{"formula": "low-density a-InGaZnO₄ model with ρ = 4.75 g·cm⁻³", "case": "Ga atom (bonded to 4 O; 3.53 Å from the defect) at an O vacancy holding one H (charge +1; as H on metal; the missing O was bonded to 1 In, 2 Ga and 1 Zn; nearest metals Ga at 1.9 Å, Ga at 2.2 Å, In at 2.3 Å, Zn at 2.5 Å and Ga at 3.0 Å)", "xc": "r²SCAN", "remark": "such values missed their lab check; a learned potential made the glass", "quadrupole coupling C_Q of ⁷¹Ga [MHz]": 10.2, "field-gradient asymmetry η": 0.56}
{"formula": "Ga₂O₃ in the amorphous state", "case": "Ga atom (bonded to 5 O at 1.87 to 2.01 Å) (the higher in coupling of 2 such), pristine, quenched model 2", "xc": "HSE06 on r2SCAN geometries", "remark": "such values missed their lab check; a learned potential made the glass", "quadrupole coupling C_Q of ⁷¹Ga [MHz]": 23.4}